| compound | space group | case | functional | remark | result | measured |
|---|---|---|---|---|---|---|
| HfS4Sn | - | atomically thin sheet | GGA-PBE | - | calculated bandgap 0.33 eV | - |
| anatase-type zirconia | No. 141 | (110)-oriented surface, 5.6 Å film | RPBE | - | E_vac − E_VBM 6.53 eV | - |
| In | I-43d | (001) surface, 3.9 Å film | GGA-PBEsol | - | surface formation energy 0.59 J/m² | In (I4/mmm): mean surface energy 0.674 J/m² (high temperature, near melting point) |
| IrRu | No. 187 | (11-20)-oriented surface, 6.8 Å film | GGA-PBEsol | - | surface formation energy 3.72 J/m² | - |
| ordered Ge0.1Si0.9 | No. 8 | neutral Si vacancy defect (VSi) (site 9 of 9), 30-atom cell, Si-rich | GGA-PBEsol | - | formation energy 2.57 eV | - |
| HINaRb | No. 99 | (110)-oriented surface, 9.2 Å film | HSE06@PBE | - | electron affinity (EA) 1.25 eV | - |
| ordered Cs0.5Rb0.5O | No. 44 | - | r²SCAN | - | m_e* 0.62 m_0 | - |
| CGe5Si2 | No. 156 | neutral C vacancy defect (VC), 32-atom cell, from the pure elements | GGA-PBE | doubtful: it includes the strain energy of another functional's geometry | formation energy -1.11 eV | - |
| Cu3Au-type Ag3Au | - | (111)-oriented surface, 9.6 Å film | GGA-PBE | - | calculated bandgap 0.00 eV | - |
| Al | - | (110) film, about 10 Å thick, with Cu for the outermost Al | DFT-LDA | - | D(E) averaged from about 0.2 eV below to about 0.2 eV above E_F 0.316 states/eV per atom | - |
| In6SbAs2P3 | P31m | (10-10) surface, 13.0 Å film | revPBE+D3(BJ) | - | electron affinity (EA) 3.82 eV | - |
| GeSb2SeTe3 | R3m | sheet, 1 layer | DFT-LDA | - | energy of cleavage 0.31 J/m² | - |